DFT results

Task: estimate the ωB97X-D3(BJ) result for the product complex of the gas-phase silylation MoH2Cp2 + SiH4 → MoH2(SiH3)Cp + CpH (singlet).
Answer: H-C distance (bond that the reaction forms) 1.10 Å and H-C Mayer bond order (bond that the reaction forms) 0.94

Q: What does ωB97X-D3(BJ) give for the product complex of the gas-phase protolysis Ni(CH2CHCH2)Cp + HCl → Ni(CH2CHCH2)Cl + CpH (singlet)?
A: The H-C distance (bond that the reaction forms) is 1.10 Å and the H-C Mayer bond order (bond that the reaction forms) is 0.91.